Within PET-OMAD-S (machine-learned potential), PdTe2Se3 in Pm (remark: doubtful: the cell and its end members may not have kept one structure) is found to have an energy of mixing ΔE_mix (reference states: PdTe5 and PdSe5, both in space group P2/m) of -27.63 meV atom⁻¹.
PdSe4Te in P2/m was studied in SCAN (remark: doubtful: it includes the strain energy of another functional's geometry), where its energy of mixing ΔE_mix (reference states: PdTe5 and PdSe5, both in space group P2/m) equals -27.24 meV atom⁻¹.